Calculated properties

crystal  space group  case  functional  lattice parameter along the a axis [angstrom]  c [angstrom]  volumetric mass density [g/cm^3]  average nearest-neighbor distance [angstrom]  shortest K–neighbor distance in the first coordination shell [angstrom]  maximum distance from K to its first-shell neighbors [angstrom]  experiment
rhombohedral KScO₂  R3̄m, No. 166  (0001) plane strained biaxially by -1.6%  PBE  3.196  18.59  3.515  2.293  2.713  2.713  unstrained KScO2 (α-NaFeO2 type, R-3m): a = 3.22, c = 18.3 Å (powder), density = 3.46 g/cm³ (powder)